First-principles data

rhombohedral BeHgS2 [R3m]
functional: GLLB-SC
hole effective mass (harmonic mean over directions): 0.464 m_0

orthorhombic Ba2PbO4 [Pbam]
functional: PBEsol
hole effective mass (harmonic mean over directions): 1.649 m_0

MgPbZr2O6 [Pmm2]
functional: PBE
hole effective mass (harmonic mean over directions): 1.624 m_0

corundum-type Mg4Ta2O9 [P-3c1]
functional: r2SCAN
remark: doubtful
hole effective mass (harmonic mean over directions): 1.317 m_0

LaLuAl2O6 [I-42m], +1% biaxial strain in the (001) plane
functional: r2SCAN
hole effective mass (harmonic mean over directions): 1.214 m_0
E_strain: 2.177 meV atom⁻¹
half-trace of the in-plane stress tensor (compression negative): 3.287 GPa

monoclinic ZrGeSi2O8 [Pm]
functional: mBJ
hole effective mass (harmonic mean over directions): 1.999 m_0

Li4AsH [I41/a], -2.25% uniaxial strain along [001]
functional: revPBE
hole effective mass (harmonic mean over directions): 0.980 m_0
E_strain: 0.956 meV atom⁻¹
longitudinal stress in uniaxial tension (+) or compression (−): -1.331 GPa

Zr2TiSiO8 [I-4m2]
functional: mBJ
hole effective mass (harmonic mean over directions): 6.438 m_0

rhombohedral MgHgSe2 [R3m], 4.5 GPa
functional: PBEsol
hole effective mass (harmonic mean over directions): 0.138 m_0

Mo4S5Se3 [P3m1], +2.4% biaxial strain in the (0001) plane, other dimensions held
functional: PBE+D3(BJ)
remark: doubtful: the gap is so narrow that the bands may be inverted
hole effective mass (harmonic mean over directions): 0.802 m_0

monoclinic Li2TaNbO6 [C2], +0.5% strain applied along the [001] axis
functional: PBEsol
remark: doubtful
hole effective mass (harmonic mean over directions): 1.481 m_0

monoclinic Al3InN4 [Cm], uniaxial ε_[010] = +1.5%, ε_⊥ = 0
functional: r2SCAN
remark: doubtful
hole effective mass (harmonic mean over directions): 1.193 m_0

hexagonal La2O3, -2% strain applied along the [1-100] axis
functional: r2SCAN+D3(BJ)-ATM
remark: doubtful
hole effective mass (harmonic mean over directions): 1.606 m_0

Si3N4 [Fd-3m], on the lattice of Ge3N4
functional: PBE
hole effective mass (harmonic mean over directions): 0.783 m_0

monoclinic ScAlO3 [Cm], uniaxial ε_[001] = -3.6%, ε_⊥ = 0
functional: PBE
hole effective mass (harmonic mean over directions): 2.881 m_0

tetragonal TiOF2 [P4/mmm]
functional: PBE
remark: doubtful
hole effective mass (harmonic mean over directions): 0.880 m_0

thortveitite-type In2Ge2O7 [C2/m], +3.6% biaxial strain in the (010) plane, other dimensions held
functional: PBE
remark: doubtful
hole effective mass (harmonic mean over directions): 0.944 m_0

W3S5Se, 2D form, +0.75% uniaxial strain along the shortest lattice vector
functional: GFN1-xTB (tight binding)
hole effective mass (harmonic mean over directions): 0.698 m_0
E_strain: 0.575 meV atom⁻¹
2D uniaxial stress σ (positive in tension): 0.814 N/m

Al3AsSb2 [Imm2]
functional: PBE
hole effective mass (harmonic mean over directions): 0.179 m_0
modulus of rigidity (Hill average): 32.83 GPa
Young's modulus (Voigt–Reuss–Hill average): 81.93 GPa
Poisson's ratio (Hill): 0.248
calculated Vickers hardness (empirical relation): 4.957 GPa

monoclinic YLuSi2O7 [C2]
functional: PBE
hole effective mass (harmonic mean over directions): 2.671 m_0

cubic MgCdIn4O8 [F-43m], -1% strain applied along the [110] axis
functional: PBEsol
remark: doubtful
hole effective mass (harmonic mean over directions): 3.528 m_0

orthorhombic Pb2SnTiO6 [Pmm2]
functional: PBE
hole effective mass (harmonic mean over directions): 0.623 m_0

tetragonal LiCa2LaTi4O12 [I4/mmm], 16 GPa
functional: LDA
remark: doubtful
hole effective mass (harmonic mean over directions): 1.866 m_0

orthorhombic SnTeO4 [Cmmm]
functional: r2SCAN
hole effective mass (harmonic mean over directions): 0.630 m_0

rhombohedral Pb5Zr3Ti2O15 [R3m]
functional: LDA
remark: doubtful
hole effective mass (harmonic mean over directions): 0.745 m_0

orthorhombic Mg5ZnSe6 [Cmmm]
functional: PBEsol
hole effective mass (harmonic mean over directions): 0.475 m_0

orthorhombic AgGaSiO4 [I212121], 3 GPa
functional: r2SCAN
hole effective mass (harmonic mean over directions): 1.744 m_0

trigonal YGa2BN4 [P3m1]
functional: LDA
hole effective mass (harmonic mean over directions): 0.763 m_0

orthorhombic GeSi3 [Pmm2], 2 GPa
functional: LDA
hole effective mass (harmonic mean over directions): 0.185 m_0

monoclinic In3TeSeS [Cm], 1.5 GPa
functional: TPSS
hole effective mass (harmonic mean over directions): 0.243 m_0

cubic La2ScGaO6 [Fm-3m]
functional: LAK
remark: doubtful
hole effective mass (harmonic mean over directions): 1.055 m_0

triclinic Mg3CdGe2Si2N8 [P1], keeping the Mg3ZnGe2Si2N8 lattice
functional: r2SCAN
hole effective mass (harmonic mean over directions): 1.148 m_0